gas-phase reaction Zr(OtBu)4 + NH3 → Zr(NH2)(OtBu)3 + tBuOH by ωB97M-V//PBE0-D3(BJ) (remark: not checked against measurements) => enthalpy of reaction at 298 K 82.6 kJ mol⁻¹, reaction Gibbs energy, ΔrG, at T = 298 K and p = 1 bar 79 kJ mol⁻¹, reaction Gibbs energy, ΔrG, at T = 500 K and p = 1 bar 74 kJ mol⁻¹, reaction Gibbs energy, ΔrG, at T = 700 K and p = 1 bar 67 kJ mol⁻¹
gas-phase reaction Al(N(CH3)2)2(iPr-amd) → Al(CH3CH(CH3)NC(CH2)NCH(CH3)CH3)(N(CH3)2) + HN(CH3)2, iPr-amd: N,N'-diisopropylacetamidinate by RPBE//PBE0-D3(BJ) (remark: not checked against measurements) => enthalpy of reaction at 298 K 179.6 kJ mol⁻¹
gas-phase reaction Ir(thd)(cod) + NH3 → Ir(NH2)(cod) + Hthd, cod: 1,5-cyclooctadiene, thd: 2,2,6,6-tetramethyl-3,5-heptanedionato by ωB97M-V//PBE0-D3(BJ) (remark: not checked against measurements; a species has a lower, rearranged form) => enthalpy of reaction at 298 K 183.6 kJ mol⁻¹, reaction Gibbs energy, ΔrG, at T = 298 K and p = 1 bar 164 kJ mol⁻¹, reaction Gibbs energy, ΔrG, at T = 500 K and p = 1 bar 150 kJ mol⁻¹, reaction Gibbs energy, ΔrG, at T = 700 K and p = 1 bar 135 kJ mol⁻¹
the gas-phase silylation Ru(C2H5)Cp(CO)2 + SiH4 → Ru(SiH3)Cp(CO)2 + C2H6 by PBE0-D3(BJ)//ωB97X-D3(BJ) (remark: not checked against measurements) => ΔH_rxn at 298 K -130.8 kJ mol⁻¹
gas-phase protolysis Ru(dmpd)2 + HCOOH → Ru(HCOO)(dmpd) + Hdmpd, Hdmpd: 2,4-dimethyl-1,3-pentadiene, dmpd: 2,4-dimethylpentadienyl by ωB97M-V//ωB97X-D3(BJ) (remark: this method missed its lab check on transition metals' reaction enthalpies) => ΔH_rxn at 298 K 76.9 kJ mol⁻¹, reaction Gibbs energy ΔrG at 100 °C and 1 bar 51.3 kJ mol⁻¹, reaction Gibbs energy ΔrG at 200 °C and 1 bar 45.1 kJ mol⁻¹, reaction Gibbs energy ΔrG at 300 °C and 1 bar 39.0 kJ mol⁻¹, reaction Gibbs energy ΔrG at 400 °C and 1 bar 33.1 kJ mol⁻¹
gas-phase reaction Al(CH3CH(CH2)CH3)2Cp → Al(CH3CH(CH2)CH3)(CH3CHCH2)Cp + CH3 by ωB97M(2)//PBE0-D3(BJ) (remark: not checked against measurements) => enthalpy of reaction at 298 K 342.6 kJ mol⁻¹
gas-phase reaction SiCl3CH2CHCH2 → SiCl3CHCHCH2 + H by rev-vdW-DF2//PBE0-D3(BJ) (remark: not checked against measurements) => enthalpy of reaction at 298 K 349.7 kJ mol⁻¹
gas-phase reaction CHCCCH → CHCCC + H by ωB97M-V//PBE0-D3(BJ) => enthalpy of reaction at 298 K 540.9 kJ mol⁻¹
the gas-phase reaction Si(OCH3)3(CH2CH2CH3) + Si(NH2)4 → Si(NH2)3(NHSi(OCH3)2(CH2CH2CH3)) + CH3OH, second reactant: a molecular model of an amino group; surface modeled: silicon nitride by PW6B95-D3(BJ)//ωB97X-D3(BJ) (remark: not checked against measurements) => ΔH_rxn at 298 K 29.7 kJ mol⁻¹
the gas-phase reaction HF + Si(NH2)4 → NH3 + SiF(NH2)3, second reactant: a molecular model of an amino group; surface modeled: silicon nitride by PW6B95-D3(BJ)//ωB97X-D3(BJ) (remark: not checked against measurements) => ΔH_rxn at 298 K -95.3 kJ mol⁻¹
the gas-phase reaction GeH3(CF3) → GeH2 + CHF3 by ωB97M-V//PBE0-D3(BJ) (remark: not checked against measurements) => enthalpy of reaction at 298 K 113.2 kJ mol⁻¹, reaction Gibbs energy, ΔrG, at T = 298 K and p = 1 bar 67 kJ mol⁻¹, reaction Gibbs energy, ΔrG, at T = 500 K and p = 1 bar 36 kJ mol⁻¹, reaction Gibbs energy, ΔrG, at T = 700 K and p = 1 bar 7 kJ mol⁻¹
ligand redistribution TaBr₅(g) + SiH₂Cl₂(g) → TaBr₄Cl(g) + SiH₂BrCl(g) by r2SCAN-D4//ωB97X-D3(BJ) (remark: not checked against measurements) => ΔH_rxn at 298 K 1.2 kJ mol⁻¹
gas-phase reaction HfI4 + NH3 → HfI3(NH2) + HI by CCSD(T)//PBE0-D3(BJ) (remark: not checked against measurements) => enthalpy of reaction at 298 K 62.8 kJ mol⁻¹
gas-phase ligand exchange SiH3N(CH3)2 + Al(CH3)3 → SiH3CH3 + Al(N(CH3)2)(CH3)2 by ωB97M-V//ωB97X-D3(BJ) (remark: not checked against measurements) => ΔH_rxn at 298 K -48.5 kJ mol⁻¹, reaction Gibbs energy ΔrG at 100 °C and 1 bar -39.5 kJ mol⁻¹, reaction Gibbs energy ΔrG at 200 °C and 1 bar -37.4 kJ mol⁻¹, reaction Gibbs energy ΔrG at 300 °C and 1 bar -35.3 kJ mol⁻¹, reaction Gibbs energy ΔrG at 400 °C and 1 bar -33.3 kJ mol⁻¹
gas-phase reaction Ta(iPr)F4 → TaHF4 + propene by r2SCAN-D4//PBE0-D3(BJ) (remark: not checked against measurements) => enthalpy of reaction at 298 K 133.8 kJ mol⁻¹
ligand redistribution WF₆(g) + AlH(CH₃)₂(g) → WHF₅(g) + Al(CH₃)₂F(g) by CCSD(T)//ωB97X-D3(BJ) (remark: not checked against measurements) => ΔH_rxn at 298 K -31.5 kJ mol⁻¹